According to transition-state theory on rev-vdW-DF2//r²SCAN+rVV10, the reaction Mo(CO)6 → Mo(CO)5* + CO* at a full inhibitor layer of N,N-dimethylaniline (bound by PhNMe2 → C8H10N* + ½ H2; 2.0 per nm²) on bare W(110) (1.48 nm² cell, gas at 10 Pa) (remark: not checked against measurements; with estimated vibrations) has a common logarithm of the net per-site reaction rate in s⁻¹ at 150 °C, competition from other reactions ignored of -4.1, a common logarithm of the net per-site reaction rate in s⁻¹ at 250 °C, competition from other reactions ignored of -3.9 and a common logarithm of the net per-site reaction rate in s⁻¹ at 350 °C, competition from other reactions ignored of -3.6.